Task: estimate the r2SCAN+rVV10 result for the reaction O-Si(NCO)3* + H2O → O-Si(NCO)2(OH)* + HNCO (co-reactant's ligand exchange; following O-H* + Si(NCO)4 → O-Si(NCO)3* + HNCO; the grafted Si is bonded to one O of the surface) on SiO2 (amorphous, OH coverage 4.1 nm⁻²) (lateral cell size 1.45 nm²) (remark: one patch of a glass that a learned potential made).
Answer: top of the slab's occupied states referenced to vacuum after the step once any gaseous product has left -8.06 eV, slab LUMO energy relative to vacuum after the reaction step (any gaseous product removed) -1.75 eV and outward dipole moment change Δμ per cell after the reaction step, relative to the surface before it, excluding any gas-phase product 0.22 e Å